DFT results

Q: What does OrbMol (a learned potential, on PBE0 structures) give for the insertion of AlF into the H$_3$Ge–Br bond?
A: The complex binding energy is 17.81 kJ/mol and the energy change of the reaction is -148.88 kJ/mol.

Q: What does OrbMol (a learned potential, on PBE0 structures) give for the insertion of Ga(CH$_3$) into the H$_3$Si–OH bond?
A: The complex binding energy is 19.55 kJ/mol, the insertion barrier height is 64.91 kJ/mol and the energy change of the reaction is -55.75 kJ/mol.

Task: estimate the hybrid DFT (HSE06) result for Tl hopping along Si¹⁺-O-Si⁴⁺ at a Si(110)/SiO2 interface, model A (across 33: Si-O-Si 160°) at -4.5% strain (remark: the structure didn't stay intact).
Answer: formation energy E$_f$ relative to the atom in bulk crystalline Si 1.10 eV and energy after the jump minus energy before 3.49 eV

Task: estimate the HSE06 (VASP) result for oxygen chemisorbed on a one-atom-thick nickel overlayer on the (111) face of copper at -2 percent strain.
Answer: adsorption energy of atomic oxygen at 1/4 monolayer coverage -2.34 eV, ΔE$_{ads}$(O, 1/4 → 1/2 ML) -1.38 eV, differential E$_{ad}$ of O (θ from 1/2 to 1 ML) 0.762 eV and Δφ(θ = 1/4 ML) 0.78 eV